DFT results

Calculations on the metal atom (of those within 4 Å) whose 1s level changes most at interstitial H (charge +1) in a-Ga-Zn-O (cation ratio Ga:Zn = 1:2) with r²SCAN ΔSCF (remark: not checked against measurements; a learned potential made the glass; without the cell's charged background, about 0.2 eV higher per unit of positive charge; most sites include a lasting rearrangement of the glass) yield a mean Ga 2p core-level binding-energy shift over 5 Ga sites (relative to the Ga mean in the defect-free film) of 0.12 eV, a minimum Ga 2p core-level binding-energy shift over 5 Ga sites (relative to the Ga mean in the defect-free film) of -0.13 eV and a XPS binding-energy shift of Ga 2p from the gallium average in the defect-free film (highest value among 5 sites where the probed atom is Ga) of 0.42 eV.

Calculations on a Ga atom (neighbours O at 1.85, 1.93, 2.02 and 2.03 Å; H at 1.61 Å; nearest metal Ga at 2.72 Å; 1.61 Å from the defect) at an O vacancy holding one H (charge +1; as H on metal; the missing O was bonded to 3 Ga; nearest metals Ga at 1.9 Å, Ga at 2.4 Å, Ga at 2.6 Å, Ga at 3.0 Å and Zn at 3.3 Å) in amorphous Ga-Zn oxide (Ga:Zn = 2:1) with r²SCAN ΔSCF (remark: not checked against measurements; a learned potential made the glass; includes a lasting rearrangement of the glass; without the cell's charged background, about 0.2 eV higher per unit of positive charge) yield a ΔBE(Ga 2p) relative to the Ga mean in the defect-free film of -0.98 eV.

Calculations on Gaᵢ in diamond cubic Si (charge +1, atom: Ga with 10 Si at 2.49 to 2.78 Å, part of the defect) with r²SCAN ΔSCF (remark: such values missed their lab check, which had only other elements; one k-point can split like atoms by about 0.3 eV) yield a Ga 2p BE shift referenced to the gallium-on-silicon defect with charge -1 of 1.75 eV, a Ga 2p BE shift due to initial-state effects, relative to the Ga-on-Si defect at q = -1 of 1.70 eV and a final-state component of the Ga 2p CLS (vs. Ga_Si with q = -1) of 0.05 eV.

With HSE06 ΔSCF, we obtain for a Ga atom (bonded to 4 N at 1.88 to 2.29 Å; 2.0 Å from the defect's centre; 5.8 Å into the GaN from the interface at the N face (000-1) of GaN) at interstitial H (charge +1; 4.7 Å into the GaN from the interface at the Ga face (0001) of GaN) in a stack of GaN with SiO₂ films on its polar faces (remark: atoms' shifts narrowly missed their lab check; one small model of the interface) a Ga 2p binding energy shift with respect to the same atom without the defect of 1.12 eV.

With r²SCAN ΔSCF, we obtain for a Ga atom (with a share of the trapped electrons; neighbours O at 1.91, 1.91 and 1.92 Å; nearest metal Zn at 2.44 Å; 2.84 Å from the defect) at interstitial H (charge -1; as a hydroxyl; nearest metals Zn at 2.3 Å, Ga at 2.5 Å, In at 2.5 Å, Zn at 2.7 Å and Ga at 2.8 Å) in a-InGaZnO (In:Ga:Zn = 4:1:1) (remark: not checked against measurements; a learned potential made the glass; it may ionize in a larger cell; metals trap two of the electrons, and in HSE06 such forms are almost never as stable as charge +1; without the cell's charged background, about 0.2 eV higher per unit of positive charge) a ΔBE(Ga 2p) relative to the Ga mean in the defect-free film of -0.75 eV.

Calculations on a Ga atom (neighbours O at 1.81, 1.85 and 1.91 Å; H at 1.60 Å; nearest metal Ga at 2.89 Å; 1.6 Å from the defect) at an O vacancy holding one H (charge +1; as H on metal; the missing O was bonded to 1 In and 2 Ga; nearest metals Ga at 1.8 Å, In at 2.0 Å, Ga at 2.7 Å, Ga at 3.0 Å and In at 3.2 Å) in a-In-Ga-O (cation ratio In:Ga = 1:1) with LAK ΔSCF on r²SCAN geometries (remark: not checked against measurements; a learned potential made the glass; without the cell's charged background, about 0.2 eV higher per unit of positive charge) yield a ΔBE(Ga 2p) relative to the Ga mean in the defect-free film of -0.26 eV.

With r²SCAN ΔSCF, we obtain for a Ga atom (neighbours O at 1.81, 1.81, 1.85 and 1.94 Å; nearest metal Zn at 3.02 Å; 2.34 Å from the defect) at interstitial H (charge +1; as a hydroxyl; nearest metals Ga at 2.3 Å, Zn at 2.6 Å, In at 2.6 Å, Zn at 3.1 Å and Zn at 3.4 Å) in InGaZnO₄ (amorphous, low density, 5.24 g/cm³) (remark: not checked against measurements; a learned potential made the glass; without the cell's charged background, about 0.2 eV higher per unit of positive charge) a ΔBE(Ga 2p) relative to the Ga mean in the defect-free film of -0.01 eV.

With LAK ΔSCF on r²SCAN geometries, we obtain for a Ga atom (neighbours O at 1.79, 1.84, 1.85 and 1.91 Å; nearest metal In at 2.98 Å) in a-In-Ga-O (cation ratio In:Ga = 3:1) (pristine, quenched model 2) (remark: not checked against measurements; a learned potential made the glass) a ΔBE(Ga 2p) relative to the Ga mean in the defect-free film of -0.19 eV.